Calculated properties

PET-MAD-S 1.6+D3(BJ) (machine-learned potential) run on BrI (Cmcm), -3% biaxial strain in the (001) plane (remark: doubtful: it relaxed to a cell whose proportions differ from the given one's by over 8%) finished: average volume per atom = 35 Å³ per atom
LAK run on Ba₂FeO₆Pb (Fm-3m), under 6 GPa pressure (remark: not the ground state) finished: D(E) averaged from about 0.2 eV below to about 0.2 eV above EF = 0.111 states/eV per atom, spin polarization around the Fermi energy = 99.02 %, largest single-site spin moment (m_max) = 3.502 μ_B